Within r2SCAN+rVV10, an YKGeS4(10-1) slab in P21 (terminated by Y over S) is found to have a surface energy per unit area of 0.5 J/m².
a KPO2NH(0001) slab in R-3 (terminated by H (out of KH) over O, N, P, K (out of KH) and O) was studied in r²SCAN, where its surface energy per unit area equals 0.3 J/m².
a PdNiAs(10-10) slab in P-62m (terminated by Pd over As) was studied in r²SCAN, where its surface energy per unit area equals 1.1 J/m².
Within r²SCAN, the (110) surface of Al2CS in I-42d (ending in Al over CS) is found to have a surface energy per unit area of 1.6 J/m².